Simulation summary

[LAK on r2SCAN geometries] InGaZnO4 (amorphous, low density, 5.24 g/cm³), Zn atom (bonded to 4 O at 1.93 to 2.04 Å), pristine, quenched model 2 (remark: such values missed their lab check; a learned potential made the glass): quadrupole coupling C_Q of ⁶⁷Zn = 17.2 MHz